Simulation summary

| crystal | space group | case | functional | remark | result |
|---|---|---|---|---|---|
| NaNb3N4 | P-3m1 | - | DFT (r2SCAN) | - | K0 199 GPa |
| LaAgPd5ThS8 | Pmm2 | - | DFT-PBEsol | - | shear elastic modulus 30 GPa; Young's modulus of elasticity 84 GPa |
| Zr11Ge5O32 | P-4 | - | hybrid DFT (HSE06) | - | calculated bandgap energy 5.6 eV |
| LiBaCuSiTe4 | I-4 | hydrogen interstitial | the study of a defect (r²SCAN, against HSE06's band edges) | - | mid-gap defect formation energy in the most favourable chemical-potential limit 1.62 eV |
| In3Al3SiS8 | P-1 | - | hybrid DFT (HSE06) | - | calculated direct band gap 2.45 eV |
| Zr5Ge3 | I4/mcm | - | DFT (r2SCAN) | - | formation energy per atom -0.8 eV atom⁻¹ |
| GeSi7O16 | P3121 | - | DFT (r2SCAN) | - | D_calc 2.86 g/cm3; energy relative to the most stable decomposition products 13 meV/atom; cohesive energy (E_coh) 6.28 eV atom⁻¹ |
| Zr3WRe5 | R-3m | - | the RPA on formation and cohesion (on r²SCAN's orbitals) | - | RPA cohesive energy 7.60 eV atom⁻¹ |
| Cs5Rb10Cu15SbO4(AsO4)9 | Cm | - | DFT (r2SCAN) | the magnetic order is undecided | maximum atomic magnetic moment μ_max 0.43 μB; μ_0M_s 0.02 T; lowest energy among non-FM spin configurations, referenced to FM 0.0 meV per magnetic atom |
| ScTc4Ge2 | P42/mnm | - | DFT-PBEsol | - | formation energy per atom -0.4 eV atom⁻¹ |
| ThIr2As | P21/c | - | DFT (r2SCAN) | - | formation energy per atom -0.8 eV atom⁻¹ |
| TlAgF2 | Pnma | nonmagnetic calculation | DFT (r2SCAN) | - | V/N 17 Å³ per atom |